Calculated properties

Task: estimate the PBEsol + Boltzmann transport result for Al-terminated θ-CuAl2(100) under a thin melt-quenched Al2O3 layer (layer of 52 atoms per nm², mean of 2 samples, cut with its top layer 1.09 Å above the next (Al) layer, 115 Å² surface cell) (remark: the same calculation in r2SCAN missed its lab check on pure metals; a learned potential made the layer; the bare face reconstructs in this cell).
Answer: degree of diffuse electron scattering, 1 - p (0 when purely specular) 0.730, surface-scattering contribution to the resistivity–thickness product per surface, thick-film limit, averaged over current directions 10.32 μΩ cm nm, dρ/d(1/t) per surface in the thick-film limit, J ∥ [001] 8.90 μΩ cm nm and dρ/d(1/t) per surface in the thick-film limit, J ∥ [010] 11.74 μΩ cm nm

Q: What does LAK + Boltzmann transport give for Al-terminated θ-CuAl2(100) with one adsorbed F atom per cell (cut with its top layer 1.09 Å above the next (Al) layer, 115 Å² surface cell) (remark: the same calculation in r2SCAN missed its lab check on pure metals; the bare face reconstructs in this cell)?
A: The degree of diffuse electron scattering, 1 - p (0 when purely specular) is 0.488, the surface-scattering contribution to the resistivity–thickness product per surface, thick-film limit, averaged over current directions is 7.26 μΩ cm nm, the dρ/d(1/t) per surface in the thick-film limit, J ∥ [001] is 6.06 μΩ cm nm, the dρ/d(1/t) per surface in the thick-film limit, J ∥ [010] is 8.47 μΩ cm nm, the σd (diffuse scattering, per defect) is 0.8 Å² and the defect contribution to resistivity times film thickness, relative to the clean surface and normalized to 1 defect/nm² is 0.11 μΩ cm nm.

Q: What does r²SCAN + Boltzmann transport give for atomically rough fcc Cu(110) (Cu adatoms on random lattice sites, θ = 0.75 ML) (mean of 2 samples, 108 Å² surface cell) (remark: this method missed its lab check)?
A: The degree of diffuse electron scattering, 1 - p (0 when purely specular) is 0.270, the surface-scattering contribution to the resistivity–thickness product per surface, thick-film limit, averaged over current directions is 3.55 μΩ cm nm, the dρ/d(1/t) per surface in the thick-film limit, J ∥ [11̄0] is 3.13 μΩ cm nm and the dρ/d(1/t) per surface in the thick-film limit, J ∥ [001] is 3.97 μΩ cm nm.

Q: What does PBEsol + Boltzmann transport give for CsCl-type IrAl(110) roughened by 0.25 monolayer of its own atoms on random lattice sites (mean of 2 samples, 101 Å² surface cell) (remark: the same calculation in r2SCAN missed its lab check on pure metals; a wider cell would probably scatter more)?
A: The degree of diffuse electron scattering, 1 - p (0 when purely specular) is 0.519, the surface-scattering contribution to the resistivity–thickness product per surface, thick-film limit, averaged over current directions is 21.20 μΩ cm nm, the dρ/d(1/t) per surface in the thick-film limit, J ∥ [001] is 19.35 μΩ cm nm and the dρ/d(1/t) per surface in the thick-film limit, J ∥ [11̄0] is 22.95 μΩ cm nm.

Q: What does PBEsol + SOC + Boltzmann transport give for single F adsorbate per surface cell on the (110) surface of CsCl-type OsAl (102 Å² surface cell) (remark: the same calculation in r2SCAN missed its lab check on pure metals; the bare face reconstructs in this cell)?
A: The degree of diffuse electron scattering, 1 - p (0 when purely specular) is 0.706, the surface-scattering contribution to the resistivity–thickness product per surface, thick-film limit, averaged over current directions is 8.21 μΩ cm nm, the dρ/d(1/t) per surface in the thick-film limit, J ∥ [001] is 6.19 μΩ cm nm, the dρ/d(1/t) per surface in the thick-film limit, J ∥ [11̄0] is 10.21 μΩ cm nm, the σd (diffuse scattering, per defect) is 23.6 Å² and the defect contribution to resistivity times film thickness, relative to the clean surface and normalized to 1 defect/nm² is 2.74 μΩ cm nm.

Q: What does r²SCAN + Boltzmann transport give for Al-terminated CsCl-type NiAl(100) with 6.9 N atoms per nm², deposited at random and annealed (mean of 2 samples, 131 Å² surface cell) (remark: this method missed its lab check on pure metals)?
A: The degree of diffuse electron scattering, 1 - p (0 when purely specular) is 0.809 and the surface-scattering contribution to the resistivity–thickness product per surface, thick-film limit is 9.20 μΩ cm nm.

Q: What does PBEsol + Boltzmann transport give for Al-terminated L12 Al3Sc(100) with one adsorbed N atom per cell (134 Å² surface cell) (remark: the same calculation in r2SCAN missed its lab check on pure metals)?
A: The degree of diffuse electron scattering, 1 - p (0 when purely specular) is 0.539, the surface-scattering contribution to the resistivity–thickness product per surface, thick-film limit is 14.33 μΩ cm nm, the σd (diffuse scattering, per defect) is 69.4 Å² and the defect contribution to resistivity times film thickness, relative to the clean surface and normalized to 1 defect/nm² is 18.48 μΩ cm nm.

Task: estimate the PBEsol + Boltzmann transport result for O adsorbed on Al-terminated RuAl(100) (CsCl structure, one adatom per cell) (142 Å² surface cell) (remark: the same calculation in r2SCAN missed its lab check on pure metals; a wider cell would probably scatter more).
Answer: degree of diffuse electron scattering, 1 - p (0 when purely specular) 0.162, surface-scattering contribution to the resistivity–thickness product per surface, thick-film limit 1.37 μΩ cm nm, σd (diffuse scattering, per defect) 21.2 Å² and defect contribution to resistivity times film thickness, relative to the clean surface and normalized to 1 defect/nm² 1.79 μΩ cm nm

Task: estimate the LAK + Boltzmann transport result for hcp Ru(0001) roughened by 0.5 monolayer of its own atoms on random lattice sites and then with 7.9 O atoms per nm², deposited at random and annealed (mean of 2 samples, 101 Å² surface cell) (remark: the same calculation in r2SCAN missed its lab check).
Answer: degree of diffuse electron scattering, 1 - p (0 when purely specular) 0.832 and surface-scattering contribution to the resistivity–thickness product per surface, thick-film limit 5.96 μΩ cm nm

Task: estimate the PBEsol + SOC + Boltzmann transport result for CuAl₂-type Ta₂Si(101), Ta termination, smooth bare surface (cut with its top layer 0.34 Å above the next (Si) layer, primitive surface cell) (remark: the same calculation in r2SCAN missed its lab check on pure metals).
Answer: degree of diffuse electron scattering, 1 - p (0 when purely specular) 0.668, surface-scattering contribution to the resistivity–thickness product per surface, thick-film limit, averaged over current directions 34.59 μΩ cm nm, dρ/d(1/t) per surface in the thick-film limit, J ∥ [010] 29.68 μΩ cm nm, dρ/d(1/t) per surface in the thick-film limit, J ∥ [101̄] 39.28 μΩ cm nm, pre-relaxation diffuseness 1 - p of electron scattering (0 if perfectly specular) 0.674 and fully diffuse value of one surface's contribution to (ρ − ρ0)d in a thick film 51.77 μΩ cm nm

Q: What does LAK + Boltzmann transport give for bcc Mo(110) with one adsorbed Si atom per cell (112 Å² surface cell) (remark: the same calculation in r2SCAN missed its lab check)?
A: The degree of diffuse electron scattering, 1 - p (0 when purely specular) is 0.351, the surface-scattering contribution to the resistivity–thickness product per surface, thick-film limit, averaged over current directions is 3.82 μΩ cm nm, the dρ/d(1/t) per surface in the thick-film limit, J ∥ [001] is 4.79 μΩ cm nm, the dρ/d(1/t) per surface in the thick-film limit, J ∥ [11̄0] is 2.86 μΩ cm nm, the σd (diffuse scattering, per defect) is 29.0 Å² and the defect contribution to resistivity times film thickness, relative to the clean surface and normalized to 1 defect/nm² is 3.15 μΩ cm nm.

Task: estimate the LAK + Boltzmann transport result for fcc Al(100) with one adsorbed H atom per cell (128 Å² surface cell) (remark: the same calculation in r2SCAN missed its lab check).
Answer: degree of diffuse electron scattering, 1 - p (0 when purely specular) 0.169, surface-scattering contribution to the resistivity–thickness product per surface, thick-film limit 1.95 μΩ cm nm, σd (diffuse scattering, per defect) 12.8 Å² and defect contribution to resistivity times film thickness, relative to the clean surface and normalized to 1 defect/nm² 1.49 μΩ cm nm

Task: estimate the LAK + Boltzmann transport result for CsCl-type OsAl(110) under a thin melt-quenched SiO2 layer (layer of 38 atoms per nm², mean of 2 samples, 102 Å² surface cell) (remark: the same calculation in r2SCAN missed its lab check on pure metals; a learned potential made the layer; the bare face reconstructs in this cell).
Answer: degree of diffuse electron scattering, 1 - p (0 when purely specular) 0.774, surface-scattering contribution to the resistivity–thickness product per surface, thick-film limit, averaged over current directions 8.57 μΩ cm nm, dρ/d(1/t) per surface in the thick-film limit, J ∥ [001] 4.98 μΩ cm nm and dρ/d(1/t) per surface in the thick-film limit, J ∥ [11̄0] 12.16 μΩ cm nm

Task: estimate the PBEsol + Boltzmann transport result for L10 TiAl(111) roughened by a half-monolayer strip of its own atoms between two straight steps (steps about 14.8 Å apart, 83 Å² surface cell) (remark: the same calculation in r2SCAN missed its lab check on pure metals; a lower electronic state was found but not used).
Answer: degree of diffuse electron scattering, 1 - p (0 when purely specular) 0.869, surface-scattering contribution to the resistivity–thickness product per surface, thick-film limit, averaged over current directions 15.43 μΩ cm nm, size-effect resistivity increase × thickness for one surface (thick film, J ∥ [11̄0], J ∥ steps) 10.52 μΩ cm nm and Δρ·d per surface (thick-film limit, current along [112̄], across the steps) 20.28 μΩ cm nm

Task: estimate the LAK + Boltzmann transport result for atomically rough fcc Ir(111) (Ir adatoms on random lattice sites, θ = 0.25 ML) (mean of 2 samples, 102 Å² surface cell) (remark: the same calculation in r2SCAN missed its lab check).
Answer: degree of diffuse electron scattering, 1 - p (0 when purely specular) 0.837 and surface-scattering contribution to the resistivity–thickness product per surface, thick-film limit 4.95 μΩ cm nm

Q: What does PBEsol + Boltzmann transport give for Si-terminated fluorite-type NiSi₂(111) with one Ti adatom per surface cell (cut with its top layer 0.78 Å above the next (Ni) layer, 151 Å² surface cell) (remark: the same calculation in r2SCAN missed its lab check on pure metals)?
A: The degree of diffuse electron scattering, 1 - p (0 when purely specular) is 0.611, the surface-scattering contribution to the resistivity–thickness product per surface, thick-film limit is 17.31 μΩ cm nm, the σd (diffuse scattering, per defect) is 17.1 Å² and the defect contribution to resistivity times film thickness, relative to the clean surface and normalized to 1 defect/nm² is 4.84 μΩ cm nm.

Q: What does LAK + Boltzmann transport give for fcc Cu(100) under a thin melt-quenched SiO2 layer deposited with about 4 extra O atoms per nm² (layer of 42 atoms per nm², mean of 2 samples, 102 Å² surface cell) (remark: the same calculation in r2SCAN missed its lab check; a learned potential made the layer)?
A: The degree of diffuse electron scattering, 1 - p (0 when purely specular) is 0.483 and the surface-scattering contribution to the resistivity–thickness product per surface, thick-film limit is 5.51 μΩ cm nm.

Task: estimate the r²SCAN + Boltzmann transport result for Al-terminated C15 Al2Ca(100) with a flat, clean surface (primitive surface cell) (remark: this method missed its lab check on pure metals).
Answer: degree of diffuse electron scattering, 1 - p (0 when purely specular) 0.470, surface-scattering contribution to the resistivity–thickness product per surface, thick-film limit, averaged over current directions 11.16 μΩ cm nm, product of film thickness and extra resistivity from each surface of a thick film, along the less resistive of two surface axes at right angles 6.16 μΩ cm nm, product of film thickness and surface-induced resistivity increase per surface (thick film, current along the more resistive of two orthogonal in-plane directions) 16.17 μΩ cm nm, pre-relaxation diffuseness 1 - p of electron scattering (0 if perfectly specular) 0.484 and fully diffuse value of one surface's contribution to (ρ − ρ0)d in a thick film 23.75 μΩ cm nm

Task: estimate the LAK + Boltzmann transport result for face-centred cubic rhodium (100) with a thin melt-quenched TaN cap layer (layer of 43 atoms per nm², mean of 2 samples, 116 Å² surface cell) (remark: the same calculation in r2SCAN missed its lab check; a learned potential made the layer).
Answer: degree of diffuse electron scattering, 1 - p (0 when purely specular) 0.775 and surface-scattering contribution to the resistivity–thickness product per surface, thick-film limit 5.11 μΩ cm nm

Task: estimate the PBEsol + SOC + Boltzmann transport result for bcc W(100) roughened by 0.5 monolayer of its own atoms on random lattice sites (mean of 2 samples, 161 Å² surface cell) (remark: the same calculation in r2SCAN missed its lab check; the bare face reconstructs in this cell).
Answer: degree of diffuse electron scattering, 1 - p (0 when purely specular) 0.762 and surface-scattering contribution to the resistivity–thickness product per surface, thick-film limit 15.41 μΩ cm nm

Q: What does LAK + Boltzmann transport give for D022 Al3Ti(112) with one adsorbed H atom per cell (110 Å² surface cell) (remark: the same calculation in r2SCAN missed its lab check on pure metals)?
A: The degree of diffuse electron scattering, 1 - p (0 when purely specular) is 0.785, the surface-scattering contribution to the resistivity–thickness product per surface, thick-film limit, averaged over current directions is 19.84 μΩ cm nm, the dρ/d(1/t) per surface in the thick-film limit, J ∥ [111̄] is 22.63 μΩ cm nm, the dρ/d(1/t) per surface in the thick-film limit, J ∥ [11̄0] is 17.02 μΩ cm nm, the σd (diffuse scattering, per defect) is 10.5 Å² and the defect contribution to resistivity times film thickness, relative to the clean surface and normalized to 1 defect/nm² is 2.65 μΩ cm nm.

Task: estimate the LAK + Boltzmann transport result for Si-terminated fluorite CoSi2(111) with one surface Si vacancy per cell (cut with its top layer 0.77 Å above the next (Co) layer, 147 Å² surface cell) (remark: the same calculation in r2SCAN missed its lab check on pure metals).
Answer: degree of diffuse electron scattering, 1 - p (0 when purely specular) 0.687, surface-scattering contribution to the resistivity–thickness product per surface, thick-film limit 13.09 μΩ cm nm, σd (diffuse scattering, per defect) 57.1 Å² and defect contribution to resistivity times film thickness, relative to the clean surface and normalized to 1 defect/nm² 10.88 μΩ cm nm